When Sc4CNS2 (P2/m, #10) is calculated with vdW-DF-cx, the density of states within about 0.4 eV of the Fermi level is 0.255 states/eV per atom.
We ran HSE on Ni5Pt3Sn8 (C2/m, #12) and found that its density of states within about 0.4 eV of the Fermi level is 0.313 states/eV per atom.
When Ag6NiRh2Au3 (Cmmm, #65) is calculated with GGA-PBEsol, the density of states within about 0.4 eV of the Fermi level is 0.889 states/eV per atom, the spin polarisation near the Fermi level is -20.73 %, the shear modulus (Hill average) is 42.13 GPa, the Young's modulus (Hill average) is 116.1 GPa, the highest zone-centre vibration of the computed cell is 207.8 cm⁻¹ and the largest spin moment on one atom is 0.424 μB.
We ran r²SCAN on a neutral vacant Pt site in Ra2ScPtO6 (Fm-3m, #225) (40-atom supercell) and found that its density of states within about 0.4 eV of the Fermi level is 0.689 states/eV per atom.
When a neutral C interstitial in HfRh2Zn (P4/mmm) (32-atom cell) is calculated with HSE, the density of states within about 0.4 eV of the Fermi level is 0.222 states/eV per atom.
When Zn2Pt19Ag15 (P1, #1) (closely spaced dopants) is calculated with r2SCAN+SOC, the density of states within about 0.4 eV of the Fermi level is 0.638 states/eV per atom.
We ran r²SCAN on Ir replacing Pt (site 2 of 2) in TiAl3-type VPt3 (1-in-24 replacement) and found that its density of states within about 0.4 eV of the Fermi level is 0.870 states/eV per atom, its spin polarisation near the Fermi level is 35.07 %, its net spin moment of the cell is 7.432 μB and its largest spin moment on one atom is 1.328 μB.
When Nb substituting for Mo (next to 8 Mo and 4 Ni) in Mo6PtNi (P4/mmm) (1 in 24) is calculated with GGA-PBEsol, the density of states within about 0.4 eV of the Fermi level is 0.895 states/eV per atom.